Compound; Space group; System; Method; Density of states within about 0.2 eV of the Fermi energy [states/eV per atom]; Elastic strain energy [meV per atom]; Direction-averaged in-plane stress σip (positive for tension) [GPa]
tetragonal V4GaGe; P4/mmm; -2% biaxial strain in the (001) plane; mBEEF; 0.658; 13.93; -9.148